DFT results

HSE06 hybrid DFT run on Ag8Al7MoF32 (P-1) finished: calculated band gap E_g = 2.72 eV